Simulation summary

The (010) surface plane of ordered Si0.5Ge0.5 (space group Pnnm) (H-capped slab of thickness 11.8 Å) was studied in rMS-RPBEl, where its electron affinity χ equals 3.22 eV.
Within r2SCAN, the (001) surface plane of AuIn (space group Cmcm) (t_film = 12.8 Å) is found to have a surface energy per unit area of 0.83 J/m².
Within BEEF-vdW, Pt substituting for Ir in Sc4IrBi2 (space group C2/c) (1 in 4) (remark: doubtful: it includes the strain energy of another functional's geometry) is found to have a substitution energy E_sub of -0.26 eV.
H substituting for O (2-fold site) in Ba3As2O8 (space group R-3m) (1 in 16) was studied in PBEsol, where its total spin magnetic moment of the cell equals 1 μB.
Sb substituting for Ge in Zr2TiGeO8 (space group P2) (1 in 4) was studied in TASK, where its total spin magnetic moment of the cell equals 1 μB and its maximum local spin moment equals 0.241 μB.
Within LDA, Ag2In4BiSbTe4 (space group C222) (remark: doubtful: it includes the strain energy of another functional's geometry) is found to have a formation enthalpy of -0.11 eV atom⁻¹.
Within HSE12, a (110)-oriented film of Fe2RhZr3 (parent-cubic {110} orientation, thickness of about 9 Å, with replacement of the outermost iron by nickel) is found to have a computed Eg of 0.00 eV.
Within optB88-vdW, the neutral Ti vacancy in Ni3Si4Ti (space group Pm) (periodic cell with 32 atoms) is found to have a density of states within about 0.4 eV of the Fermi energy of 0.537 states/eV per atom.
Within B3LYP, Br5Cs2In (space group P4/mmm) is found to have a shear modulus (VRH average) of 3.19 GPa, a VRH-averaged elastic modulus E of 8.40 GPa, an elastic stiffness constant C11 of 13.51 GPa, an elastic stiffness constant C12 of 1.18 GPa, an elastic stiffness constant C13 of 3.97 GPa and an elastic stiffness constant C33 of 28.68 GPa.
Within HSE06, a (010) film of Co2Ni3As2 (about 11 Å thick (on the ordered crystal's own axes), with Fe for the outermost Co) (remark: doubtful) is found to have a work function Φ of 3.44 eV.
The (100) surface plane of PdRb2SSe (space group Cmc21) (t_film = 7.4 Å) was studied in HSE06, where its computed Eg equals 1.41 eV.
PdPt6V (space group P4/mmm) was studied in r2SCAN, where its density of states within about 0.4 eV of the Fermi energy equals 1.027 states/eV per atom.